DFT results

- TaMo3Se6Te2 (Cm): r2SCAN+rVV10 N(E) within ~0.4 eV of EF 0.364 states/eV per atom
- NbCr2Mn3Ru6 (C2/m): r²SCAN N(E) within ~0.4 eV of EF 0.738 states/eV per atom, spin polarization P close to the Fermi level 72.51 %, max. atomic spin moment ms 3.531 Bohr magnetons
- Y4PtGa3 (P1): r2SCAN+SOC N(E) within ~0.4 eV of EF 0.684 states/eV per atom
- Fe2CoGaC (P2/m), point defect B_C, 1/6 substitution: r2SCAN+rVV10 N(E) within ~0.4 eV of EF 0.587 states/eV per atom, spin polarization P close to the Fermi level -41.67 %, net μ_spin per cell 31.76 Bohr magnetons, max. atomic spin moment ms 2.179 Bohr magnetons
- La3Ir2 (R-3), point defect Hf_La (14-fold site), 1/18 substitution: TASK N(E) within ~0.4 eV of EF 0.717 states/eV per atom
- AgSnBi (F-43m), point defect Au_Ag, 25% Au doping: BLYP (remark: doubtful) N(E) within ~0.4 eV of EF 0.442 states/eV per atom
- Ca3Mg7In4 (P-1): GGA-PBEsol N(E) within ~0.4 eV of EF 0.476 states/eV per atom
- Pt3Al (Pm-3m), In substituting for Pt, 1 in 24: r²SCAN N(E) within ~0.4 eV of EF 0.475 states/eV per atom
- NbWMo2Si8 (P4/mmm): r2SCAN-L N(E) within ~0.4 eV of EF 0.206 states/eV per atom
- TiNiGe (P31m), neutral point defect V_Ge (next to 3 Ni and 6 Ti), 27 atoms/cell: r²SCAN N(E) within ~0.4 eV of EF 0.747 states/eV per atom
- Sr2Ir4ZnSn3 (P-4m2), neutral point defect Ir_Sn (4-fold site), 30 atoms/cell: r²SCAN N(E) within ~0.4 eV of EF 0.454 states/eV per atom
- Fe6Co3Pt4Ni3 (Cmmm), point defect Al_Fe (next to 2 Co, 4 Fe, 2 Ni and 4 Pt), 1/12 substitution: SOGGA11 N(E) within ~0.4 eV of EF 0.969 states/eV per atom, spin polarization P close to the Fermi level -43.82 %, net μ_spin per cell 46.47 Bohr magnetons, max. atomic spin moment ms 2.792 Bohr magnetons
- Ti3Ga (Pm-3n), neutral Ga vacancy, 32-atom cell: HISS N(E) within ~0.4 eV of EF 0.889 states/eV per atom
- Ti3Ir2Ge3 (P-62m): MS0 (remark: doubtful: the cell isn't fully relaxed) N(E) within ~0.4 eV of EF 0.569 states/eV per atom
- ZrIrAs (P31m), neutral As-on-Ir antisite, 27-atom cell: r²SCAN N(E) within ~0.4 eV of EF 0.444 states/eV per atom
- milotaite (PdSbSe), neutral point defect C_i, 24 atoms/cell: r²SCAN N(E) within ~0.4 eV of EF 0.424 states/eV per atom
- SiTe (P-3m1): rVV10 (remark: doubtful) N(E) within ~0.4 eV of EF 0.183 states/eV per atom
- CaTi2O4 (Cmcm), point defect Cr_Ti, 1/12 substitution: GGA-PBEsol N(E) within ~0.4 eV of EF 0.417 states/eV per atom, spin polarization P close to the Fermi level -9.11 %, net μ_spin per cell 0.710 Bohr magnetons, max. atomic spin moment ms 2.004 Bohr magnetons
- MoPt2Si2Ge (Pmc21): GGA-PBEsol N(E) within ~0.4 eV of EF 0.231 states/eV per atom, GH 95.91 GPa, VRH-averaged elastic modulus E 248.4 GPa, Hill-averaged Poisson ratio 0.295, longitudinal sound velocity vl (polycrystalline) 5.382 km/s, transverse sound velocity vt of the polycrystalline aggregate 2.902 km/s
- Pd2Ni (I4/mmm), neutral point defect V_Pd, 27 atoms/cell: r²SCAN (remark: doubtful: the cells may be in different spin or electronic states, so their differences needn't come from the stated change) N(E) within ~0.4 eV of EF 0.823 states/eV per atom, spin polarization P close to the Fermi level -55.70 %, max. atomic spin moment ms 1.181 Bohr magnetons
- PtCd3Ag (Cm): GGA-PBEsol N(E) within ~0.4 eV of EF 0.280 states/eV per atom, PtAg4–PtCd4 mixing energy (I4/m endmembers as reference) -53.15 meV atom⁻¹
- ScPd14Ag (P4/mmm), neutral point defect V_Pd (site 5 of 5), 32 atoms/cell: r2SCAN+D3(BJ) N(E) within ~0.4 eV of EF 1.106 states/eV per atom
- TaB (P21/m): AM05 N(E) within ~0.4 eV of EF 0.217 states/eV per atom
- TiTaRuCo5 (Pmm2): r²SCAN N(E) within ~0.4 eV of EF 1.041 states/eV per atom
- Sc4RhNi2Zn (R-3m): SOGGA N(E) within ~0.4 eV of EF 0.669 states/eV per atom
- Fe2NiZnN (P4/mmm), neutral Ni-on-Zn antisite, 30-atom cell: r²SCAN N(E) within ~0.4 eV of EF 0.559 states/eV per atom, spin polarization P close to the Fermi level -58.12 %, net μ_spin per cell 31.98 Bohr magnetons, max. atomic spin moment ms 2.555 Bohr magnetons
- Ag2GeSiTe4 (Fmm2), point defect Sn_Si, 16.7% Sn doping: r²SCAN N(E) within ~0.4 eV of EF 0.110 states/eV per atom
- TiNbGaC (P63mc): GGA-PBEsol N(E) within ~0.4 eV of EF 0.334 states/eV per atom
- Hf2TiPd2Ni2Sb4 (P1), point defect Ag_Ni (site 1 of 2), 1/6 substitution: r²SCAN N(E) within ~0.4 eV of EF 0.383 states/eV per atom
- Y2ZrRh3 (P-3m1), point defect Sr_Y, 1/12 substitution: LDA N(E) within ~0.4 eV of EF 0.604 states/eV per atom
- Ba2Sr2Pd (P4/mmm), neutral point defect Ar_i, 30 atoms/cell: r2SCAN+SOC N(E) within ~0.4 eV of EF 0.816 states/eV per atom
- Zr3Ta2C5 (C2/m), W substituting for Ta, 1 in 6: rMS-RPBEl N(E) within ~0.4 eV of EF 0.272 states/eV per atom